Calculated properties

YTiAu6 (space group Pmm2), neutral Y vacancy, 32-atom cell, from the pure elements
functional: DFT (PBEsol)
energy of formation: 3.99 eV

intermetallic MgSn3 (space group I4/mmm, #139), neutral vacancy on the Mg sublattice, 32-atom host supercell, Mg-rich regime
functional: r2SCAN meta-GGA
remark: doubtful
energy of formation: 0.38 eV

sodium palladium oxide (Na2Pd3O4) (space group Immm, #71), neutral vacancy on the O sublattice, 36-atom cell, μi = μi(pure element)
functional: MACE-MPA-0+D3(BJ) (machine-learned potential)
energy of formation: 3.20 eV

InSbTe2 (space group P4/mmm, #123), neutral vacancy on the Sb sublattice, 32-atom cell, μi = μi(pure element)
functional: DFT (PBEsol)
remark: doubtful
energy of formation: 0.00 eV

intermetallic Hf3Co2Zn3 (space group P31m, #157), neutral vacancy on the Zn sublattice, 24-atom cell, μi = μi(pure element)
functional: TM
remark: doubtful: it includes the strain energy of another functional's geometry
energy of formation: 2.09 eV

intermetallic Ni7Zn (space group Fm-3m, #225), neutral interstitial O, 32-atom host supercell, Ni-rich regime
functional: r2SCAN meta-GGA
remark: doubtful
energy of formation: 0.16 eV

Pd3NiSi4 (space group Pm), neutral Ni vacancy, 32-atom cell, from the pure elements
functional: HSE06 hybrid DFT
remark: doubtful: it includes the strain energy of another functional's geometry
energy of formation: 2.02 eV

thallium copper manganese selenide (TlCuMnSe2) (space group I-4m2, #119), neutral Mn-on-Cu antisite, 25-atom cell, μi = μi(pure element)
functional: r2SCAN+rVV10
remark: not the ground state; doubtful: it includes the strain energy of another functional's geometry
energy of formation: 0.11 eV

intermetallic NiSn2 (space group Fm-3m, #225), neutral Ni self-interstitial, 24-atom host supercell, Ni-rich regime
functional: rev-vdW-DF2
remark: doubtful: it includes the strain energy of another functional's geometry
energy of formation: 1.05 eV

cesium sodium titanium fluoride (Cs2NaTiF6) (space group Fm-3m, #225), neutral vacancy on the Cs sublattice, 30-atom cell, μi = μi(pure element)
functional: r2SCAN meta-GGA
remark: doubtful: it includes the strain energy of another functional's geometry
energy of formation: 1.36 eV

NiV2O6 (space group C2/c), neutral O interstitial, 36-atom cell, from the pure elements
functional: DFT (PBEsol)
energy of formation: 0.97 eV

intermetallic Ca2Pt3Cu (space group R-3m, #166), neutral Pt-on-Cu antisite, 24-atom cell, μi = μi(pure element)
functional: PET-OMat-S (machine-learned potential)
energy of formation: -0.58 eV

ordered InAs0.75Sb0.25 (space group P1, #1), neutral interstitial O, 32-atom cell, μi = μi(pure element)
functional: HSE06 hybrid DFT
remark: doubtful: it includes the strain energy of another functional's geometry
energy of formation: -0.77 eV

Y2PbTe4 (space group P-1), neutral Te vacancy (5-fold site), 35-atom cell, from the pure elements
functional: r2SCAN meta-GGA
remark: doubtful: it includes the strain energy of another functional's geometry
energy of formation: 3.07 eV

Pt5Zn6 (space group Immm), neutral Zn vacancy (13-fold site), 33-atom cell, Zn-rich
functional: MACE-MPA-0 (machine-learned potential)
energy of formation: 1.55 eV

Ba2CN2BrI (space group Cm), neutral N-on-Br antisite, 28-atom cell, from the pure elements
functional: r2SCAN+D3(BJ)-ATM
remark: doubtful: it relaxed to a cell whose proportions differ from the given one's by over 8%
energy of formation: 6.28 eV

KAgSiF6 (space group P312), neutral O interstitial, 27-atom cell, from the pure elements
functional: rSCAN
remark: doubtful: it includes the strain energy of another functional's geometry
energy of formation: 1.71 eV

ordered Ta0.5Nb0.5FeB (space group Amm2, #38), neutral vacancy on the Nb sublattice, 30-atom cell, μi = μi(pure element)
functional: HSE06 hybrid DFT
remark: doubtful: it includes the strain energy of another functional's geometry
energy of formation: 4.21 eV

molybdenum chromium carbide (MoCrC2) (space group P-3m1, #164), neutral vacancy on the C sublattice (site 1 of 2), 32-atom cell, μi = μi(pure element)
functional: r2SCAN+rVV10
energy of formation: 0.96 eV

MgSc3O (space group Pm-3m), neutral O vacancy, 40-atom cell, from the pure elements
functional: r2SCAN meta-GGA
energy of formation: 7.13 eV

intermetallic PdAu4Ag5 (space group P4/mmm, #123), neutral vacancy on the Ag sublattice (site 2 of 3), 40-atom cell, μi = μi(pure element)
functional: DFT (PBEsol)
energy of formation: 1.28 eV

indium gallium zinc oxide (InGaZnO4) (space group R3m, #160), neutral interstitial N, 28-atom cell, μi = μi(pure element)
functional: r2SCAN meta-GGA
energy of formation: 4.84 eV

rubidium palladium mercury chloride (Rb2PdHg2Cl8) (space group C2/m, #12), neutral Pd-on-Hg antisite, 26-atom cell, μi = μi(pure element)
functional: r2SCAN+D3(BJ)
energy of formation: 0.92 eV

SrZnB2O5 (space group C2, #5), neutral vacancy on the O sublattice (site 3 of 3), 27-atom cell, μi = μi(pure element)
functional: DFT (PBEsol)
energy of formation: 5.08 eV